rhombohedral NbAlCSi in R3m, No. 160 by PBEsol → density of states within about 0.4 eV of the Fermi energy 0.291 states/eV per atom
tetragonal ordered Zr0.5Hf0.5N in P4/mmm, No. 123 by PBEsol → density of states within about 0.4 eV of the Fermi energy 0.308 states/eV per atom
alpha-MnTe, neutral nitrogen at an interstitial site, supercell size: 36 atoms by PBEsol → density of states within about 0.4 eV of the Fermi energy 0.259 states/eV per atom, spin polarization P close to the Fermi level 12.35 %, M_tot per cell 0.102 Bohr magnetons, maximum spin magnetic moment on a single atom 4.115 Bohr magnetons
tetragonal Ga3AlSr in I-4m2, No. 119 by rev-vdW-DF2 → density of states within about 0.4 eV of the Fermi energy 0.273 states/eV per atom